formula; space group; system; theory; remark; principal ⁶¹Ni hyperfine value (smallest in size) [MHz]; principal ⁶¹Ni hyperfine value (middle in size) [MHz]; principal ⁶¹Ni hyperfine value (largest in size) [MHz]; core-polarization part of the isotropic ⁶¹Ni hyperfine coupling [MHz]
tetragonal hafnium(IV) silicate; I41/amd, no. 141; hafnium-site nickel, charge -2, spin 1, about C2v symmetry, nucleus: Ni with 6 O at 2.07 to 2.20 Å, part of the defect and with the most spin; HSE06; "transition-metal guests' couplings missed their lab check; much of the isotropic part may be the PAW potential's error; the orbital term is left out, and may be large"; 61.8; 69.5; 80.4; 90.9